When CuAu-ordered GaP0.5As0.5 (on the lattice of Al2PAs) is calculated with GGA-PBE, the average nearest-neighbor distance ⟨d_NN⟩ is 2.418 Å and the average distance from the Ga site to its 4 nearest neighbors is 2.433 Å. When trigonal YAlBN3 (P3m1, trigonal) (on the lattice of InAlBN3) is calculated with r²SCAN, the average nearest-neighbor distance ⟨d_NN⟩ is 1.755 Å and the average distance from the Y site to its 4 nearest neighbors is 2.121 Å. When a 2D sheet of ordered Zr0.5Ti0.5Se2 (+2% biaxial strain in its plane) is calculated with GGA-PBEsol, the average nearest-neighbor distance ⟨d_NN⟩ is 2.587 Å, the out-of-plane distance between the outermost atoms is 3.130 Å, the shortest Se nearest-neighbour distance is 2.568 Å and the maximum first-shell bond length around selenium is 2.667 Å. We ran GGA-PBEsol on β-trisilicon tetranitride (P6_3/m, hexagonal) (+3% biaxial strain in the (11-20) plane, other dimensions held) and found that its average nearest-neighbor distance ⟨d_NN⟩ is 1.764 Å, its shortest Si nearest-neighbour distance is 1.759 Å and its maximum first-shell bond length around silicon is 1.786 Å. When trigonal InAl2P3 (P3m1, trigonal) (on the lattice of InAl2As3) is calculated with GGA-PBEsol, the average nearest-neighbor distance ⟨d_NN⟩ is 2.475 Å and the average distance from the P site to its 4 nearest neighbors is 2.520 Å. We ran GGA-PBE on cubic titanium(IV) carbide (Fm-3m, cubic) (on the lattice of VC) and found that its average nearest-neighbor distance ⟨d_NN⟩ is 2.077 Å and its average distance from the Ti site to its 6 nearest neighbors is 2.077 Å. We ran GGA-PBEsol on tetragonal perovskite barium titanium oxide (on the lattice of PbTiO3) and found that its average nearest-neighbor distance ⟨d_NN⟩ is 2.054 Å and its average distance from the Ba site to its 8 nearest neighbors is 2.752 Å. We ran rev-vdW-DF2 on orthorhombic InPN2 (Pmmn, orthorhombic) (on the lattice of InBN2) and found that its average nearest-neighbor distance ⟨d_NN⟩ is 1.654 Å and its average distance from the P site to its 3 nearest neighbors is 1.583 Å.